| formula | symmetry | method | remark | result |
|---|---|---|---|---|
| TiAg | P4/nmm | WC | doubtful | average v_F 3.994 10⁵ m/s |
| B2 MgRh | - | PBE | - | average v_F 5.737 10⁵ m/s |
| hcp yttrium | P63/mmc | PBEsol | doubtful | average v_F 2.655 10⁵ m/s |
| rhombohedral InGaNSb | R3m | PBEsol | doubtful | average v_F 4.104 10⁵ m/s |
| AgAl3 | R-3m | PBEsol | doubtful | average v_F 9.723 10⁵ m/s |
| cubic EuZn3 | Fm-3m | PBEsol | - | average v_F 2.562 10⁵ m/s; maximum site-projected spin moment 6.444 μB |
| Cu3Au-type LiAu3 | - | revPBE | - | average v_F 8.204 10⁵ m/s |
| TaNbAsP | Imm2 | PBE | doubtful | average v_F 3.218 10⁵ m/s |